DFT results

Within r2SCAN+rVV10, anatase TiO2 with 1 Al for Ti and 1 Ta for Ti in 16 formula units (lowest arrangement found, stress-free, space group Pmm2) (remark: not checked against measurements) is found to have a mean bond length of Ti of 1.944 Å, an effective coordination number of Ti of 5.9, a mean bond length of Al of 1.911 Å, an effective coordination number of Al of 6, a mean bond length of Ta of 1.968 Å and an effective coordination number of Ta of 6.
A vacant O site adjacent to a Mg-on-Al substitution (Vac_O–Mg_Al) in alpha-Al2O3 (q = +1) was studied in DFT (r2SCAN) (remark: such values missed their lab check, which had only other elements), where its initial-state Al 2p binding-energy shift from the perfect crystal (one atom 2.4 Å from the defect's centre) equals 0.55 eV, its initial-state Al 2p binding-energy shift from the perfect crystal (one atom 2.8 Å from the defect's centre) equals 0.74 eV, its initial-state Al 2p binding-energy shift from the perfect crystal (one atom 2.9 Å from the defect's centre) equals 0.70 eV and its initial-state Al 2p binding-energy shift from the perfect crystal (one atom 3.1 Å from the defect's centre) equals 0.17 eV.
the asymmetric (-1 -3 5)/(-2 0 1) GB with 64° misorientation in MnP-type NiSi was studied in RPBE (remark: not checked against measurements), where its grain boundary energy equals 1.05 J/m².
A Ta interstitial (Ta_i) in β-Si3N4 (P63/m) (charge +1, spin 1, about S6 symmetry, nucleus: Ta with 6 N at 2.40 to 2.41 Å, part of the defect and with the most spin) was studied in PBEsol on HSE06 geometries (remark: transition-metal guests' couplings missed their lab check; much of the isotropic part may be the PAW potential's error; the PAW potential made test molecules' isotropic parts too large; the orbital term is left out, and may be large; the isotropic part lacks core polarization), where its isotropic ¹⁸¹Ta hyperfine coupling a equals 794 MHz.
Within r2SCAN+rVV10 on rescaled rev-vdW-DF2 geometries, Pt substituting for one Si atom at a depth of 4.6 Å in Si/Ti-terminated C54-TiSi2(131) (lattice parameters a < b < c) (remark: the same calculation in rev-vdW-DF2 missed its lab check on pure metals) is found to have a substitution energy (Pt taken from solid Pt, Si returned to solid Si) of 0.81 eV.
Within ωB97M-V/SMD//B3LYP-D4, the aqueous cleavage of the Si-N bond of Si(NH2)2F-NHSiH3 (a cluster model of silicon nitride) by F⁻ with NH4⁺ (3 further explicit waters, etchant at 1 mol/L, its parts already together, associative path) (remark: this method missed its lab check) is found to have an electronic energy of the product complex relative to the separated reactants of -146.2 kJ/mol.
Within LAK on r2SCAN geometries, interstitial H (charge 0; as H on metal; nearest metals Zn at 1.7 Å, Ga at 2.0 Å, Zn at 2.3 Å, Ga at 2.5 Å and Ga at 3.4 Å) in amorphous InGaZnO_x (In/Ga/Zn molar ratio 1/1/2) (remark: not checked against measurements; a learned potential made the glass; the structure isn't a minimum in HSE06; this form is never the stable one in HSE06) is found to have a standard deviation of the whole ESR pattern from In, Ga and H hyperfine splittings of 15.1 mT, a standard deviation of the whole ESR pattern from In, Ga and H hyperfine splittings (without the nucleus that adds most) of 6.6 mT and a participation ratio of the spin (as a share of a cell of about 160 atoms) of 0.040.
the silicon nitride wet-etch step in which aqueous H3O⁺ breaks the Si-N bond of the model cluster Si(NHSiH3)(NH2)2-NHSiH3 by acid hydrolysis (microsolvated by 3 extra waters, 1 mol/L etchant, associative route) was studied in LC-ωPBE-D3(BJ)/SMD//B3LYP-D4 (remark: this method missed its lab check; in ωB97M-V/SMD it lies below a neighboring minimum, so is no barrier from that side), where its Gibbs energy of the third transition state relative to the separated reactants (3 H transfers, 25 °C) equals -5.8 kJ/mol and its Gibbs energy of the fourth transition state relative to the separated reactants (H transfer, 25 °C) equals -1.2 kJ/mol.
nickel-doped ZrO2, monoclinic P21/c polymorph, 9.38% cation-site substitution, 4.69% of O sites vacant as compensation (relaxed lattice parameters and positions (zero stress), one Zr29Ni3O61 SQS, no configurational averaging) was studied in r2SCAN+rVV10 (remark: not checked against measurements), where its mean optical permittivity equals 4.82.
the gas-phase reaction RuO4 + SiF(OSiH3)3 → RuO3(OSi(OSiH3)3)F (second reactant: a molecular model of a fluoride; surface modeled: silica) was studied in r2SCAN-D4//ωB97X-D3(BJ) (remark: not checked against measurements; a species has a lower, rearranged form), where its reaction enthalpy at 298 K equals 130.8 kJ/mol.
the gas-phase dissociative ionization e⁻ + CHF=CF → C2F2 + H⁺ + 2 e⁻ (parent molecule: 1,2-difluorovinyl radical) was studied in ωB97M-V//ωB97X-D3(BJ) (remark: not checked against measurements), where its thermochemical threshold energy at 0 K equals 16.12 eV.
Within scalar-relativistic r2SCAN, a two-atom system of uncharged Kr and Ba in free space (lowest electronic state found, interaction energy divided by the bare nuclear Coulomb repulsion) (remark: not checked against measurements) is found to have a screening function (1.4 Å apart) of 0.00320, a screening function (1.5 Å apart) of 0.00249, a screening function (1.6 Å apart) of 0.00193, a screening function (1.8 Å apart) of 0.00114, a screening function (2 Å apart) of 0.000662 and a screening function (2.2 Å apart) of 0.000379.
a free-standing (110)-cut membrane of rutile-structured TiO2 (P42/mnm) comprising 4 cationic layers (2 by 1 cell, each surface having taken up 2 H2O for every 38 Å²) was studied in one-shot HSE06 on r2SCAN+rVV10 orbitals and geometries (remark: the same calculation in r2SCAN+rVV10 missed its lab check), where its surface energy (mean of both faces, relative to the crystal and free H2O at 0 K) equals -0.18 J/m2 and its energy change from the bare film (per H2O taken up, negative if favorable) equals -0.770 eV.
Within ωB97X-D3(BJ), the transition state of the gas-phase protolysis ZrF4 + CH3OH → Zr(CH3O)F3 + HF (singlet path) is found to have a magnitude of the imaginary frequency of 203 cm-1 and a total Hirshfeld charge on the first reactant's atoms of -0.06 e.
the gas-phase reaction Si(CH3)3(OC(CF3)(CHC(CF3)(O))) → Si(CH3)3(OH) + CF3CCC(CF3)O was studied in r2SCAN-D4//PBE0-D3(BJ) (remark: the same calculation in ωB97M-V missed its lab check on main-group barriers), where its activation enthalpy at 298 K (one step) equals 302.4 kJ/mol.
Within ωB97M-V/SMD//B3LYP-D4 with no outer waters, [PtCl2(OH)3(H2O)]⁻ dissolved in water (geometry: octahedral, multiplicity: 1) is found to have an intrinsic atomic orbital charge on Pt of 1.55 e, a mean intrinsic atomic orbital charge per Cl ligand of -0.59 e, an intrinsic atomic orbital charge on the water ligand of 0.19 e, a mean intrinsic atomic orbital charge per hydroxide ligand of -0.52 e and an intrinsic atomic orbital charge on the most positive H of 0.442 e.